{"formula": "β-Si₃N₄(0001) (6.0 NH₂/nm², 6.0 NH/nm²)", "case": "C atom (in a molecule with no bond to the surface; bonded to 3 H and O; one of 3 alike) of intact adsorbed Si(nPr)(OMe)3, θ = 0.67 nm⁻²", "xc": "r2SCAN ΔSCF on r2SCAN+rVV10 geometries", "remark": "not checked against measurements", "core-level C 1s binding-energy shift (relative to C bonded to 3 H and O in gaseous Si(nPr)(OMe)3, a mean over 3 such atoms) [eV]": -0.75, "initial-state part of the C 1s shift (relative to C bonded to 3 H and O in gaseous Si(nPr)(OMe)3, a mean over 3 such atoms) [eV]": 0.18, "final-state (screening) part of the C 1s shift (relative to C bonded to 3 H and O in gaseous Si(nPr)(OMe)3, a mean over 3 such atoms) [eV]": -0.93}
{"formula": "Si(100)-(2×1) with every dimer capped by one OH and one H, the OH groups aligned on one side of the row", "case": "C atom (in C2H6Ga; bonded to 3 H and Ga; one of 2 alike) of the adsorbed product of the step O-H* + GaMe3 → O-GaMe2* + CH4, θ = 0.85 nm⁻²", "xc": "r2SCAN ΔSCF on r2SCAN+rVV10 geometries", "remark": "not checked against measurements; the surface is metastable, as it has a lower form; the product may have lower forms", "C 1s XPS chemical shift vs. gas-phase Ga(CH3)3 (C bonded to 3 H and Ga) [eV]": -1.25, "initial-state effect on the C 1s BE shift relative to the C atom bonded to 3 H and Ga in GaMe3 vapor [eV]": 0.05, "final-state effect on the carbon 1s binding-energy shift relative to carbon bonded to 3 H and Ga in gas-phase trimethylgallium [eV]": -1.30}
{"formula": "fluorinated (-111) facet of m-HfO₂ (θ_F = 18.3 nm⁻²)", "case": "C atom (bonded to 2 H and 2 C; one of 2 alike) of intact adsorbed BuSH, θ = 0.76 nm⁻²", "xc": "PBEsol ΔSCF on r2SCAN+rVV10 geometries", "remark": "not checked against measurements; the surface is metastable, as it has a lower form; a bond of the surface opens", "core-level C 1s binding-energy shift (relative to C bonded to 2 H and 2 C in gaseous BuSH, the lower in binding energy of 2 such) [eV]": -0.06}
{"formula": "AlN(10-10), with one NH2 on each top Al and one H on each top N", "case": "C atom (in C9H17N2Zr; bonded to 3 H and N; one of 4 alike) of the adsorbed product of the step N-H* + ZrCp(NMe2)3 → N-Zr(C5H5)(NMe2)2* + HNMe2, coverage 1.08 per nm²", "xc": "r2SCAN ΔSCF on r2SCAN+rVV10 geometries", "remark": "not checked against measurements; the product may have lower forms", "shift in C 1s binding energy from that of C bonded to 3 H and N in tris(dimethylamido)cyclopentadienylzirconium vapour [eV]": -1.38, "initial-state part of the C 1s shift (relative to C bonded to 3 H and N in gaseous ZrCp(NMe2)3) [eV]": -0.56, "ΔBE_fs of C 1s referenced to C bonded to 3 H and N in gaseous ZrCp(NMe2)3 [eV]": -0.82}
{"formula": "cubic diamond (C)", "case": "substitutional Mo, charge +2, atom: C with 3 C at 1.47 to 1.62 Å and 1 Mo at 1.81 Å, 1.8 Å from the defect", "xc": "PBEsol ΔSCF on r2SCAN geometries", "remark": "such values missed their lab check; one k-point can split like atoms by about 0.3 eV", "binding-energy shift of the C 1s photoemission peak from its position in the defect-free material [eV]": 1.11}
{"formula": "bare InAs (110) substrate", "case": "C atom (in C2H5Zn; bonded to 3 H and C) of the adsorbed product of the step ZnEt2 → ZnEt* + Et*, θ = 0.64 nm⁻²", "xc": "HSE06 ΔSCF on r2SCAN+rVV10 geometries", "remark": "not checked against measurements; the product may have lower forms", "core-level C 1s binding-energy shift relative to C bonded to 3 H and C in gaseous ZnEt2 [eV]": -0.81}
{"formula": "hydroxylated m-ZrO₂(-111) at a bridging OH coverage of 4.5 nm⁻²", "case": "C atom (in C6H18N3O3Zr; bonded to 3 H and N; one of 5 alike) of the adsorbed product of the step O-Zr(NMe2)3* + O3 → O-Zr(NMe2)2(NMeCH2-OOOH)* (earlier: Zr(NMe2)4 binds at O-H and loses NMe2 as HNMe2), θ = 0.75 nm⁻²", "xc": "PBEsol ΔSCF on r2SCAN+rVV10 geometries", "remark": "not checked against measurements; the product may have lower forms", "C 1s XPS binding-energy shift referenced to the 8-atom mean for C bonded to 3 H and N in gaseous Zr[N(CH3)2]4 [eV]": -0.43}
{"formula": "bare GaN (10-10) substrate", "case": "C atom (in C5HF6O2; bonded to 3 F and C; C-F 1.31 to 1.47 Å, C-C 1.50 Å) of reacted hexafluoroacetylacetone (enol) (split into C5HF6O2 (on Ga and N) and H (on N)), θ = 1.01 nm⁻²", "xc": "r2SCAN ΔSCF on r2SCAN+rVV10 geometries", "remark": "not checked against measurements; other products may be lower; less sure, as electrons probably drifted into a level that the hole pulls down", "C 1s photoelectron binding-energy shift ΔE_b measured from the C of a free hexafluoroacetylacetone (Hhfac) molecule that is bonded to 3 F and C at heavy-atom distances of 1.34, 1.34, 1.34 and 1.52 Å [eV]": -1.72, "final-state (screening) part of the C 1s shift (relative to C bonded to 3 F and C in gaseous Hhfac, 1.34, 1.34, 1.34 and 1.52 Å from its heavy neighbours) [eV]": -1.64}
{"formula": "clean (010) surface of β-Ga₂O₃", "case": "C atom (bonded to 3 H and C) of intact adsorbed acetic acid, θ = 0.73 nm⁻²", "xc": "r2SCAN ΔSCF on r2SCAN+rVV10 geometries", "remark": "not checked against measurements; the surface is metastable, as it has a lower form; at best metastable, as a reacted form is lower; a bond of the surface opens", "ΔBE(C 1s) vs. C bonded to 3 H and C in AcOH(g) [eV]": -1.34, "initial-state contribution to the C 1s core-level shift relative to C bonded to 3 H and C in gas-phase AcOH [eV]": 0.02, "final-state contribution to the C 1s core-level shift relative to C bonded to 3 H and C in gas-phase AcOH [eV]": -1.36}
{"formula": "hydroxylated w-ZnO(10-10), 3.0 OH_t + 3.0 OH_b + 3.0 H₂O per nm²", "case": "C atom (in C5H5Mg; bonded to H, 2 C and Mg; one of 5 alike) of the adsorbed product of the step O-H* + MgCp2 → O-Mg(C5H5)* + CpH, θ = 0.75 nm⁻²", "xc": "HSE06 ΔSCF on r2SCAN+rVV10 geometries", "remark": "not checked against measurements; the product may have lower forms", "C 1s XPS chemical shift vs. C bonded to H, 2 C and Mg in gaseous Cp2Mg [eV]": -1.65}
{"formula": "Mo(110), with half a layer of O in threefold hollows (2×1)", "case": "C atom (bonded to H, C and N; one of 2 alike) of intact adsorbed imidazole, coverage 0.89 per nm²", "xc": "RPBE ΔSCF on r2SCAN+rVV10 geometries", "remark": "not checked against measurements; at best metastable, as a reacted form is lower", "core-level C 1s binding-energy shift (relative to C bonded to H, C and N in gaseous imidazole, a mean over 2 such atoms, after adding the adsorbate-free surface's work function) [eV]": -0.56}
{"formula": "α-cristobalite SiO2(101) with 4.9 single silanols per nm²", "case": "C atom (bonded to 3 H and C; one of 3 alike) of intact adsorbed Al(OEt)3, coverage 0.61 per nm²", "xc": "r2SCAN ΔSCF on r2SCAN+rVV10 geometries", "remark": "not checked against measurements", "core-level C 1s binding-energy shift (relative to C bonded to 3 H and C in gaseous Al(OEt)3) [eV]": -0.42, "initial-state part of the C 1s shift (relative to C bonded to 3 H and C in gaseous Al(OEt)3) [eV]": 0.21, "final-state (screening) part of the C 1s shift (relative to C bonded to 3 H and C in gaseous Al(OEt)3) [eV]": -0.63}
{"formula": "nitrided SiO2 on the polar faces of 4H-SiC", "case": "C atom (bonded to 1 O at 1.42 Å and 3 Si at 1.89 to 1.95 Å; 3.2 Å from the defect's centre; 0.8 Å into the 4H-SiC from the interface at the C face (000-1) of 4H-SiC) at interstitial H (charge +1; 0.2 Å into the amorphous SiO2 from the interface at the C face (000-1) of 4H-SiC) in a stack", "xc": "PBEsol ΔSCF on HSE06 geometries", "remark": "atoms' shifts narrowly missed their lab check; one small model of the interface", "C 1s CLS vs. the mean BE inside defect-free 4H-SiC [eV]": 2.73, "initial-state component of the C 1s binding-energy shift, referenced to the average peak position inside pristine 4H-SiC [eV]": 2.52, "core-hole screening component of the carbon 1s XPS shift from the mean peak position inside the 4H-SiC without the defect [eV]": 0.21}
{"formula": "bare alpha-Al₂O₃ (1-102)", "case": "C atom (bonded to H, N and C; one of 2 alike) of intact adsorbed pyridine, θ = 0.82 nm⁻²", "xc": "r2SCAN ΔSCF on r2SCAN+rVV10 geometries", "remark": "not checked against measurements; less sure, as electrons probably drifted into a level that the hole pulls down", "C 1s CLS vs. C bound to H, N and another C in gas-phase C5H5N [eV]": 0.27, "final-state (screening) part of the C 1s shift (relative to C bonded to H, N and C in gaseous pyridine) [eV]": -1.11}
{"formula": "clean Co(0001)", "case": "C atom (bonded to 2 O and C, and to Co of the surface) of intact adsorbed CF3COOH, θ = 1.19 nm⁻²", "xc": "PBEsol ΔSCF on r2SCAN+rVV10 geometries", "remark": "not checked against measurements", "E_B(C 1s) + Φ(adsorbate-free surface) − E_B(C 1s, C bonded to 2 O and C in CF₃COOH gas) [eV]": -4.55}
{"formula": "O-covered Pt(111) (0.25 ML, fcc sites, 2×2)", "case": "C atom (in C10H9Ru; bonded to 2 C and Ru, and to Pt of the surface) of the adsorbed product of the step RuCp2 → C10H9Ru* + H* (RuCp2 dissociates at a C-H bond of a ring), θ = 0.94 nm⁻²", "xc": "RPBE ΔSCF on r2SCAN+rVV10 geometries", "remark": "not checked against measurements; the program warned about the relaxation's electronic state; the product may have lower forms", "E_B(C 1s) + Φ(adsorbate-free surface) − E_B(C 1s, C bonded to H, 2 C and Ru in RuCp2 gas) [eV]": -0.13}
{"formula": "anatase TiO₂(001) hydroxylated to 4.7 terminal OH groups/nm²", "case": "C atom (in C6H18N3Ti; bonded to 3 H and N; one of 6 alike) of the adsorbed product of the step O-H* + Ti(NMe2)4 → O-Ti(NMe2)3* + HNMe2, θ = 0.78 nm⁻²", "xc": "HSE06 ΔSCF on r2SCAN+rVV10 geometries", "remark": "not checked against measurements; the real surface's full reconstruction is left out; the product may have lower forms", "C 1s binding energy shift with respect to C bonded to 3 H and N in gaseous tetrakis(dimethylamido)titanium, average of 8 such atoms [eV]": -0.19}
{"formula": "Ru(0001), with a quarter layer of O in hcp hollows (2×2)", "case": "C atom (in C4H11NSi; bonded to 3 H and C; 3.3 Å above the adsorbate-free surface's top heavy atom) of reacted SiH3(NEt2) (split into C4H11NSi (on O and Ru) and 2 × H (on Ru)), coverage 0.99 per nm²", "xc": "r2SCAN ΔSCF on r2SCAN+rVV10 geometries", "remark": "not checked against measurements; other products may be lower; the hole is probably overscreened in this small cell", "core-level C 1s binding-energy shift (relative to C bonded to 3 H and C in gaseous SiH3(NEt2), after adding the adsorbate-free surface's work function) [eV]": -0.32, "final-state (screening) part of the C 1s shift (relative to C bonded to 3 H and C in gaseous SiH3(NEt2), after adding the adsorbate-free surface's work function) [eV]": -1.56}
{"formula": "bare Cu(111)", "case": "C atom (bonded to 4 Cl) of intact adsorbed CCl4, coverage 1.14 per nm²", "xc": "r2SCAN ΔSCF on r2SCAN+rVV10 geometries", "remark": "not checked against measurements; at best metastable, as a reacted form is lower", "C 1s BE shift from C with 4 bonded Cl neighbors in CCl₄ vapor (WF of the adsorbate-free surface added) [eV]": -3.39, "initial-state C 1s binding energy shift (vs. C bound to 4 Cl in gaseous CCl₄, work function of the adsorbate-free surface added) [eV]": 0.68, "final-state (FS) term of the C 1s CLS (ref. C bound to 4 Cl in CCl₄ gas, adsorbate-free surface WF added) [eV]": -4.07}
{"formula": "bare Cu₂O (111) substrate", "case": "C atom (bonded to O and 2 C; one of 2 alike) of intact adsorbed acetylacetone (enol), θ = 0.81 nm⁻²", "xc": "PBEsol ΔSCF on r2SCAN+rVV10 geometries", "remark": "not checked against measurements; another termination may be more stable; the surface is metastable, as it has a lower form; includes a rearrangement of the slab; less sure, as electrons probably drifted into a level that the hole pulls down", "C 1s BE shift vs. C bound to O and 2 C in Hacac vapor, r(C–O) 1.25 Å, r(C–C) 1.43–1.50 Å [eV]": -1.26}
{"formula": "bare 4H-SiC(11-20)", "case": "C atom (bonded to 2 H, C and S) of intact adsorbed EtSH, coverage 0.93 per nm²", "xc": "HSE06 ΔSCF on r2SCAN+rVV10 geometries", "remark": "not checked against measurements; at best metastable, as a reacted form is lower; less sure, as electrons probably drifted into a level that the hole pulls down", "C 1s CLS relative to C bonded to 2 H, C and S in gas-phase ethanethiol [eV]": -0.25}
{"formula": "clean Ti(0001)", "case": "C atom (in C5H7O; bonded to 3 H and C; one of 2 alike) of reacted acetylacetone (enol) (split into C5H7O (on Ti), O (on Ti) and H (on Ti)), θ = 0.84 nm⁻²", "xc": "RPBE ΔSCF on r2SCAN+rVV10 geometries", "remark": "not checked against measurements; other products may be lower", "core-level C 1s binding-energy shift (relative to C bonded to 3 H and C in gaseous Hacac, a mean over 2 such atoms, after adding the adsorbate-free surface's work function) [eV]": -1.83}
{"formula": "Ge(100)-(2×1) with every dimer capped by one OH and one H, the OH groups aligned on one side of the row", "case": "C atom (in C4H10AlO; bonded to 3 H and Al) of the adsorbed product of the step O-H* + AlMe2(OiPr) → O-AlMe(OiPr)* + CH4, θ = 0.78 nm⁻²", "xc": "r2SCAN ΔSCF on r2SCAN+rVV10 geometries", "remark": "not checked against measurements; the product may have lower forms", "C 1s BE shift from the gas-phase DMAI value for C with bonds to 3 H and Al [eV]": -1.49, "initial-state part of the C 1s shift (relative to C bonded to 3 H and Al in gaseous AlMe2(OiPr)) [eV]": -0.32, "final-state (screening) part of the C 1s shift relative to C bonded to 3 H and Al in gaseous AlMe2(OiPr) [eV]": -1.17}
{"formula": "O-covered W(110) (0.50 ML, threefold sites, 2×1)", "case": "C atom (in C2H5Zn; bonded to 3 H and C) of the adsorbed product of the step ZnEt2 → ZnEt* + Et*, θ = 0.88 nm⁻²", "xc": "r2SCAN ΔSCF on r2SCAN+rVV10 geometries", "remark": "not checked against measurements; the product may have lower forms", "C 1s CLS (reference: C bonded to 3 H and C in gas-phase Et2Zn, work function φ of the adsorbate-free surface added) [eV]": -1.05, "initial-state part of the C 1s shift (relative to C bonded to 3 H and C in gaseous ZnEt2, after adding the adsorbate-free surface's work function) [eV]": 0.48, "final-state (screening) part of the C 1s shift (relative to C bonded to 3 H and C in gaseous ZnEt2, after adding the adsorbate-free surface's work function) [eV]": -1.53}